According to r2SCAN, Ba2CaAl2P4 (C2/m) has an Eg (r2SCAN, no SOC) of 0.70 eV.